Compound	Space group	Method	Coupled-cluster CCSD(T) lattice energy E_latt [kJ/mol]
C2F6	No. 12	CCSD(T) on pairs of molecules (with Hartree-Fock, MP2 and D4 for the rest)	26.3